An O atom (neighbours Ga at 1.91 Å (which has 3 O), Ga at 1.99 Å (5 O), Zn at 2.04 Å (4 O), Zn at 2.09 Å (4 O); 2.94 Å from the defect) at an O vacancy (charge +1; the missing O was bonded to 2 Ga and 1 Zn; nearest metals Ga at 1.8 Å, Zn at 2.0 Å, Ga at 2.6 Å, Ga at 3.0 Å and Zn at 3.5 Å) in amorphous InGaZnO4 (cooled at 3 K/ps) was studied in HSE06 on r²SCAN geometries (remark: not checked against measurements; a learned potential made the glass; this form is never the stable one in HSE06), where its isotropic ¹⁷O hyperfine coupling equals -49.4 MHz, its principal ¹⁷O hyperfine value (smallest in size) equals -40.9 MHz, its principal ¹⁷O hyperfine value (middle in size) equals -41.2 MHz and its principal ¹⁷O hyperfine value (largest in size) equals -65.9 MHz.